Calculations on tetragonal CuGaI4 (I-4) with r2SCAN+rVV10 yield a ΔEf of -0.45 eV atom⁻¹. With DFT-r2SCAN, we obtain for cubic Mo6ReRh (Pm-3) a ΔEf of 0.00 eV atom⁻¹. Calculations on cubic NiGa2 (Fm-3m) with DFT-PBE yield a ΔEf of -0.31 eV atom⁻¹. With r2SCAN+rVV10, we obtain for tetragonal Zn2SeCl2 (P-4m2) a ΔEf of -1.17 eV atom⁻¹. Calculations on LaIrSbO (P4/nmm) with DFT-r2SCAN yield a ΔEf of -1.92 eV atom⁻¹. With DFT-r2SCAN, we obtain for tetragonal Ni5Be3H (P4/mmm) a ΔEf of -0.30 eV atom⁻¹. Calculations on orthorhombic TaNBr (Pmmn) with r2SCAN+rVV10 yield a ΔEf of -1.18 eV atom⁻¹. Calculations on triclinic Na5H5B6O14 (P-1) with DFT-HSE06 yield a ΔEf of -2.01 eV atom⁻¹. Calculations on tetragonal CaLa2Bi2Te3 (I4/mmm) with DFT-r2SCAN yield a ΔEf of -1.50 eV atom⁻¹. Calculations on tetragonal Li2Ca2MgTl5 (P4/mbm) with DFT-r2SCAN yield a ΔEf of -0.28 eV atom⁻¹. With r2SCAN+rVV10, we obtain for alpha-tetraphosphorus tetrasulfide a ΔEf of -0.16 eV atom⁻¹. Experimentally, P4S4 (phase not stated) has a formation enthalpy of -170.5 kJ/mol (298 K). With rev-vdW-DF2, we obtain for YSbTe (P4/nmm) a ΔEf of -1.15 eV atom⁻¹.